{"compound": "3C-SiC", "space_group": "F-43m", "system": "Cu_Si, 3C polytype, charge 0, spin 3/2, about Td symmetry, nucleus: Si with 4 C at 1.88 to 1.89 Å, 6.17 Å from the atom with the most spin, mean of 12 alike", "method": "HSE06", "remark": "the isotropic part lacks core polarization", "²⁹Si a_iso [MHz]": -0.27, "²⁹Si dipolar hyperfine coupling T (A∥ = a_iso + 2T) [MHz]": -0.28}
{"compound": "diamond cubic Si", "space_group": "Fd-3m", "system": "S on Si's site next to interstitial Ni, charge +1, spin 1/2, about C1 symmetry, nucleus: Si with 1 Ni at 2.28 Å and 3 Si at 2.31 to 2.34 Å, 2.28 Å from the atom with the most spin", "method": "DD-PBE0 on HSE06 geometries", "remark": "the isotropic part lacks core polarization", "²⁹Si a_iso [MHz]": -22.5, "²⁹Si dipolar hyperfine coupling T (A∥ = a_iso + 2T) [MHz]": -18.4}